First-principles data

[r2SCAN molecular dynamics] clean W(100), one impact of a neutral 25 eV He atom, θ = 0° from the surface normal, impact parameters b1 = 1.45 Å and b2 = 1.70 Å (both top-layer W), T_slab = 0 K, depth = 0 at the topmost host atom, negative above (remark: one trajectory, not a mean): kinetic energy of the projectile at t = 13.1 fs = 5.48 eV, kinetic energy of the projectile at t = 31.6 fs = 9.84 eV, kinetic energy of the projectile at t = 49.7 fs = 10.07 eV, kinetic energy of the projectile at t = 67.6 fs = 10.35 eV, kinetic energy of the projectile at t = 82.5 fs = 15.58 eV